First-principles data

BHF(ads) → BF(ads) + H(ads) on the Mo(110) surface by harmonic transition-state theory on rev-vdW-DF2 (remark: this method missed its lab check on barriers) => log10 of the forward rate constant in s⁻¹ (200 °C) 12.6, log10 of the forward rate constant in s⁻¹ (300 °C) 12.6, log10 of the forward rate constant in s⁻¹ (400 °C) 12.6, log10 of the backward rate constant in s⁻¹ (300 °C, per site at unit coverages) 10.2
ligand dissociation step AlH(Me-amd)(ad) → AlH(ad) + Me-amd(ad) on iridium (111), Me-amd: N,N'-dimethylacetamidinate by harmonic transition-state theory on r2SCAN+rVV10//rev-vdW-DF2 (remark: the same calculation in rev-vdW-DF2 missed its lab check on barriers; a bond is so stretched that an adsorbate may be little more than its pieces) => log10 of the forward rate constant in s⁻¹ (200 °C) 2.5, log10 of the forward rate constant in s⁻¹ (300 °C) 3.8, log10 of the forward rate constant in s⁻¹ (400 °C) 4.7
loss of one F atom from adsorbed SiF2 to the surface, forming SiF* and F*, on Si-terminated WSi2(112) in the tetragonal phase by harmonic transition-state theory on optB88-vdW//rev-vdW-DF2 (remark: the same calculation in rev-vdW-DF2 missed its lab check on barriers; the surface itself rearranges) => log10 of the forward rate constant in s⁻¹ (200 °C) 4.0, log10 of the forward rate constant in s⁻¹ (300 °C) 5.5, log10 of the forward rate constant in s⁻¹ (400 °C) 6.5, log10 of the backward rate constant in s⁻¹ (300 °C, per site at unit coverages) 5.3, log10 of the reaction probability per collision from the gas (300 °C) 0.0
the reaction Ir(CH3C(O)CHC(CH2)O)* → Ir* + CH3C(O)CHC(CH2)O* on Si-terminated IrSi(011) (axes b < a < c) by harmonic transition-state theory on rev-vdW-DF2 (remark: this method missed its lab check on barriers; the surface itself rearranges; the barrier may be too low, as DFT didn't follow the whole path; DFT didn't follow the whole path) => log10 of the forward rate constant in s⁻¹ (200 °C) 1.8, log10 of the forward rate constant in s⁻¹ (300 °C) 3.8, log10 of the forward rate constant in s⁻¹ (400 °C) 5.1, log10 of the backward rate constant in s⁻¹ (300 °C, per site at unit coverages) 3.4
the reaction CHC* → CH* + C* on Si-terminated TaSi2(10-12) by harmonic transition-state theory on rev-vdW-DF2 (remark: this method missed its lab check on barriers) => log10 of the forward rate constant in s⁻¹ (200 °C) 2.0, log10 of the forward rate constant in s⁻¹ (300 °C) 4.0, log10 of the forward rate constant in s⁻¹ (400 °C) 5.4
reaction OH* → H* + O* on Co/Si-terminated CoSi(100) precovered with 15.4 Si per nm², 1.17 nm² of surface per periodic cell by harmonic transition-state theory on optB88-vdW//rev-vdW-DF2 (remark: the same calculation in rev-vdW-DF2 missed its lab check on clean surfaces' barriers; the surface itself rearranges; the barrier may be too high, as the path starts above the reactants' lowest state) => log10 of the forward rate constant in s⁻¹ (200 °C) 0.7, log10 of the forward rate constant in s⁻¹ (300 °C) 2.7, log10 of the forward rate constant in s⁻¹ (400 °C) 4.1
the reaction Ru(chd)(CO)3* → Ru(chd)(CO)2* + CO* on Ru(0001) precovered with 1.3 chd per nm², 1.59 nm² cell, chd: 1,3-cyclohexadiene by harmonic transition-state theory on rev-vdW-DF2 (remark: this method missed its lab check on clean surfaces' barriers; the search may have missed a lower arrangement of the layer; may be too fast, as any rise to the separated fragments isn't counted) => log10 of the forward rate constant in s⁻¹ (200 °C) 10.0, log10 of the forward rate constant in s⁻¹ (300 °C) 10.7, log10 of the forward rate constant in s⁻¹ (400 °C) 11.2, log10 of the reaction probability per collision from the gas (300 °C, if the layer doesn't block it) 0.0
decomposition of adsorbed SiCl3CH3 to adsorbed CH3 and adsorbed SiCl3 on the W(110) surface by harmonic transition-state theory on r2SCAN+rVV10//rev-vdW-DF2 (remark: the same calculation in rev-vdW-DF2 missed its lab check on barriers; the path may rise further; only an estimate, as no saddle converged; further bonds break past the saddle) => log10 of the forward rate constant in s⁻¹ (200 °C) 11.3, log10 of the forward rate constant in s⁻¹ (300 °C) 11.5, log10 of the forward rate constant in s⁻¹ (400 °C) 11.5, log10 of the backward rate constant in s⁻¹ (300 °C, per site at unit coverages) -4.6, log10 of the reaction probability per collision from the gas (300 °C) 0.0
the reaction CCCC* → 2 C2* on Si-terminated tetragonal MoSi2(112) by harmonic transition-state theory on optB88-vdW//rev-vdW-DF2 (remark: the same calculation in rev-vdW-DF2 missed its lab check on barriers; the saddle has no imaginary mode on a rigid slab; the surface itself rearranges; the barrier may be too low, as DFT didn't follow the whole path) => log10 of the forward rate constant in s⁻¹ (200 °C) -4.4, log10 of the forward rate constant in s⁻¹ (300 °C) -1.1, log10 of the forward rate constant in s⁻¹ (400 °C) 1.2, log10 of the backward rate constant in s⁻¹ (300 °C, per site at unit coverages) 5.9
reaction Rh(acac)(CO)2* → Rh(acac)(CO)* + CO* on Rh(111) precovered with 5.1 H per nm², 1.57 nm² cell, acac: acetylacetonate by harmonic transition-state theory on rev-vdW-DF2 (remark: this method missed its lab check on clean surfaces' barriers; may be too fast, as any rise to the separated fragments isn't counted) => log10 of the forward rate constant in s⁻¹ (200 °C) 10.2, log10 of the forward rate constant in s⁻¹ (300 °C) 10.7, log10 of the forward rate constant in s⁻¹ (400 °C) 11.1, log10 of the reaction probability per collision from the gas (300 °C, if the layer doesn't block it) 0.0
reaction Ni(EtCp)* → Ni* + (EtCp)* on Ni-terminated δ-Ni2Si(100) (axes b < a < c) by harmonic transition-state theory on optB88-vdW//rev-vdW-DF2 (remark: the same calculation in rev-vdW-DF2 missed its lab check on barriers) => log10 of the forward rate constant in s⁻¹ (200 °C) 5.8, log10 of the forward rate constant in s⁻¹ (300 °C) 7.1, log10 of the forward rate constant in s⁻¹ (400 °C) 8.0, log10 of the backward rate constant in s⁻¹ (300 °C, per site at unit coverages) 9.2
Al–I bond cleavage in adsorbed Al(N(CH3)2)I to give adsorbed Al(N(CH3)2) and I on Al/Sc-terminated Al3Sc(111) by harmonic transition-state theory on rev-vdW-DF2 (remark: this method missed its lab check on barriers) => log10 of the forward rate constant in s⁻¹ (200 °C) 11.0, log10 of the forward rate constant in s⁻¹ (300 °C) 11.5, log10 of the forward rate constant in s⁻¹ (400 °C) 11.9, log10 of the backward rate constant in s⁻¹ (300 °C, per site at unit coverages) 10.9
SiHN(CH3)2(ads) → SiN(CH3)2(ads) + H(ads) on Si-terminated CoSi2(111) by harmonic transition-state theory on optB88-vdW//rev-vdW-DF2 (remark: the same calculation in rev-vdW-DF2 missed its lab check on barriers) => log10 of the forward rate constant in s⁻¹ (200 °C) 6.5, log10 of the forward rate constant in s⁻¹ (300 °C) 7.7, log10 of the forward rate constant in s⁻¹ (400 °C) 8.5, log10 of the backward rate constant in s⁻¹ (300 °C, per site at unit coverages) 7.8
CH3CH2CH2CH3(ads) → CH3CH2CH2CH2(ads) + H(ads) on NiSi(111) with mixed Ni/Si termination by harmonic transition-state theory on rev-vdW-DF2 (remark: this method missed its lab check on barriers) => log10 of the forward rate constant in s⁻¹ (200 °C) 0.0, log10 of the forward rate constant in s⁻¹ (300 °C) 2.0, log10 of the forward rate constant in s⁻¹ (400 °C) 3.4, log10 of the backward rate constant in s⁻¹ (300 °C, per site at unit coverages) -4.8, log10 of the reaction probability per collision from the gas (300 °C) -10.0
SiBr2Cl* decomposition to SiBrCl* + Br* on the Si termination of C49-TiSi2(021) in the a < c < b cell setting by harmonic transition-state theory on RPBE//rev-vdW-DF2 => log10 of the forward rate constant in s⁻¹ (200 °C) 7.1, log10 of the forward rate constant in s⁻¹ (300 °C) 8.1, log10 of the forward rate constant in s⁻¹ (400 °C) 8.8, log10 of the backward rate constant in s⁻¹ (300 °C, per site at unit coverages) 2.6
Al(CH3)3Br(ads) → Al(CH3)3(ads) + Br(ads) on Al-terminated Al3Ta(110) by harmonic transition-state theory on r2SCAN+rVV10//rev-vdW-DF2 (remark: the same calculation in rev-vdW-DF2 missed its lab check on barriers; only an estimate, as no saddle converged) => log10 of the forward rate constant in s⁻¹ (200 °C) 10.4, log10 of the forward rate constant in s⁻¹ (300 °C) 11.1, log10 of the forward rate constant in s⁻¹ (400 °C) 11.5, log10 of the backward rate constant in s⁻¹ (300 °C, per site at unit coverages) 6.8